First-principles data

formula	space group	case	functional	remark	result
ZrTiO₄	P2/c	titanium self-interstitial	DD-RSH-CAM	further charges may be stable	(2+/0) level relative to the valence band maximum 4.91 eV; (2+/0) level's depth below the conduction band minimum 0.72 eV
La₂GaN₃	C2/c	antisite gallium on the lanthanum sublattice, 8f site, fractional coordinates 0.24, 0.21, 0.85	HSE06	-	(0/2-) level relative to the valence band maximum 2.11 eV; (0/2-) level's depth below the conduction band minimum 0.52 eV
Ga7AlAs8	F-43m	Mn on Ga's site, site 4a at 0 0 0	r2SCAN with HSE06 band edges	further charges may be stable	acceptor ionization energy (0/-) 0.29 eV; (0/-) level's depth below the conduction band minimum 1.17 eV
LaTa₃O₉	C2/m	tungsten substituting for tantalum, site multiplicity 4, Wyckoff letter i, coordinates 0.25, 0, 0.73	r2SCAN with HSE06 band edges	further charges may be stable	(+/0) level relative to the valence band maximum 3.21 eV; donor ionization energy (+/0) 0.58 eV
SiB₃	Imma	gallium substituting for silicon, 8h position, fractional coordinates 0, 0.15, 0.0	HSE06	-	(+/0) level relative to the valence band maximum 0.25 eV; donor ionization energy (+/0) 1.93 eV; acceptor ionization energy (0/-) 0.91 eV; (0/-) level's depth below the conduction band minimum 1.26 eV
Pb(OH)I	Pnma	H vacancy	HSE06	-	(+/-) level relative to the valence band maximum 0.65 eV; (+/-) level's depth below the conduction band minimum 3.04 eV
HfAs₂O₇	P2₁/c	niobium substituting for hafnium	r2SCAN with HSE06 band edges	further charges may be stable	(+/-) level relative to the valence band maximum 4.23 eV; (+/-) level's depth below the conduction band minimum 2.02 eV; (-/3-) level relative to the valence band maximum 4.47 eV; (-/3-) level's depth below the conduction band minimum 1.77 eV
PtS2	R-3m	Cl on S's site	HSE06	-	(+/0) level relative to the valence band maximum 1.28 eV; donor ionization energy (+/0) 0.80 eV; acceptor ionization energy (0/-) 1.87 eV; (0/-) level's depth below the conduction band minimum 0.21 eV
Sr₄As₂O	I4/mmm	fluorine substituting for oxygen	r2SCAN+rVV10 with HSE06 band edges	further charges may be stable	(+/0) level relative to the valence band maximum 1.82 eV
La₆WO₁₂	R3̄	antisite tungsten on the lanthanum sublattice	r2SCAN with HSE06 band edges	-	(2+/+) level relative to the valence band maximum 3.61 eV; (2+/+) level's depth below the conduction band minimum 0.96 eV; (+/0) level relative to the valence band maximum 3.81 eV; donor ionization energy (+/0) 0.76 eV
SnGe7Te8	R3m	Ga on Ge's site, site 9b at 0.17 0.83 0.33	HSE06	-	acceptor ionization energy (0/-) 0.00 eV; (0/-) level's depth below the conduction band minimum 0.56 eV
BaAs₂O₆	C2/c	barium self-interstitial	r2SCAN with HSE06 band edges	further charges may be stable	(2+/0) level relative to the valence band maximum 2.94 eV; (2+/0) level's depth below the conduction band minimum 2.06 eV